{"formula": "a free-standing (111) film of 5 cation layers cut from monoclinic (P21/c) Hf0.5Zr0.5O2", "case": "Hf and Zr in alternate planes, with 2 H2O taken up on each face per 49 Å² cell", "xc": "r²SCAN on r²SCAN+rVV10 geometries", "remark": "not checked against measurements", "energy relative to the bulk monoclinic (P21/c) phase and free H2O at 0 K [meV per cation]": 109.9}